Compound, Space group, Case, Method, Calculated band gap [eV], measured
copper zinc gallium telluride CuZn2GaTe4, No. 121, "+1.6% biaxial strain parallel to (100), zero out-of-plane strain", DFT-r2SCAN, 0.98, -
Mn, R-3m, -2% biaxial strain in the (0001) plane, MS-B86bl, 0.00, "unstrained Mn (β, P4132): band gap 0 eV (metallic, no gap)"
Mg2Zn2Se3Te, No. 8, -, DFT-r2SCAN, 1.64, -
Sb3Al2P3As2, No. 44, -, DFT-HSE06, 0.00, -
intermetallic Gd3PdRh5In3, No. 44, -, DFT-PBEsol, 0.00, -
lithium strontium calcium arsenide Li2SrCaAs2, No. 164, -, PBE0, 2.35, -
Pb4Sn2SeSTe4, No. 8, -, DFT-HSE06, 0.61, -
intermetallic Zr2Ir, No. 140, -, WC, 0.00, "band gap 0 eV (a metal, no gap)"
K6B2AsP3, No. 1, -, DFT-r2SCAN, 2.00, -
titanium tantalum antimonide TiTaSb, No. 139, +5.4% shear deformation between [001] and [110], PBEsol+DMFT, 0.00, -
CsErS2, R-3m, "+2.4% biaxial strain in the (0001) plane, other dimensions held", r2SCAN0, 3.99, -
Mg2NbIn, P4/mmm, -, DFT (LDA), 0.00, -
zirconium tantalum niobium silicide ZrTaNbSi6, No. 3, -, HISS+SOC, 0.00, -
Ag2ZnSiS2Te2, No. 5, -, B3LYP, 1.74, -
strontium lead selenide SrPbSe2, No. 12, lattice fixed to that of SrSnSe2, LAK, 1.58, -
lutetium bismuth oxide LuBiO3, No. 148, under an applied pressure of 6 GPa, DFT-PBEsol, 2.34, -
BaSrAsI, R3m, "+1.6% biaxial strain in the (11-20) plane, other dimensions held", DD-RSH-CAM, 2.61, -
ZrAuZn, Amm2, -, DFT-HSE06, 0.00, -
intermetallic Al2RuCu, No. 225, lattice fixed to that of Ti2RuCu, WC, 0.00, -
ordered MgSe0.5Te0.5, No. 156, under an applied pressure of 6 GPa, DFT-HSE06, 2.92, -
ordered Sr0.5Ca0.5O, No. 123, -, MN12-SX, 4.91, -
intermetallic InPtPd2, No. 123, -, DFT-HSE06, 0.00, -
ordered HfSi0.5Ge0.5, No. 31, -, HISS, 0.00, -
HfFeIrZn, F-43m, on the lattice of TiFeIrZn, DFT-PBEsol, 0.00, -